Sc7GaN8 [P4/mmm, #123] by DFT (PBEsol) (remark: without LO-TO splitting) -> highest zone-center phonon frequency 688 cm⁻¹
KAgCdSeS [P-1, #2] by DFT (PBEsol) -> volume 26.7 Å³ per atom
CdZn4Se4Te [Cm] by HSE06 hybrid DFT -> formation energy -0.79 eV per atom
Tl2In2Br5Cl [P1, #1] by DFT (PBEsol) -> transverse speed of sound in a polycrystal 0.918 km/s, elastic Debye temperature 94.76 K
BaIr2Cu [Cm, #8] by DFT (PBEsol) -> density of states within about 0.4 eV of the Fermi level 0.835 states/eV per atom
Al3PSb2 [I-4m2, #119], pressure: 3 GPa by r2SCAN meta-GGA -> lattice constant a 4.145 Å, lattice constant c 17.55 Å, density 3.913 g/cm³, mean distance to the nearest neighbour 2.508 Å, shortest distance from P to its first shell of neighbours 2.415 Å, longest distance from P to its first shell of neighbours 2.415 Å
TiPtAl [P63/mmc, #194] by MS0 -> volume 15.1 Å³ per atom
NbNS [P21/c, #14] by r2SCAN meta-GGA -> formation energy -0.92 eV per atom
Mg2ZnCdS4 [I-4] by DSH -> calculated band gap 4.28 eV
Sb3Al3N2As4 [P3m1, #156] by r2SCAN meta-GGA (remark: without LO-TO splitting) -> highest zone-center phonon frequency 608 cm⁻¹
TiIr2Cu [I4/mmm, #139] by HSE06 hybrid DFT -> calculated band gap 0.00 eV
Li2BeGeSe4 [I-4, #82], fixed Li2BeSiSe4 cell by r2SCAN meta-GGA -> mean distance to the nearest neighbour 2.316 Å, mean distance from the Ge site to its 4 nearest neighbours 2.360 Å
BeZnGe2N4 [I-4] by DFT (PBEsol) -> bulk modulus 191 GPa
Ta3WMo2 [P4/mmm, #123] by HSE12s -> density of states within about 0.2 eV of the Fermi level 0.635 states/eV per atom
Rb2LiBi [Cmcm] by HSE06 hybrid DFT (remark: without LO-TO splitting) -> highest zone-center phonon frequency 410 cm⁻¹
SrAg2GaGe [I4mm] by MACE-MPA-0 (machine-learned potential) (remark: without LO-TO splitting) -> highest zone-center phonon frequency 173 cm⁻¹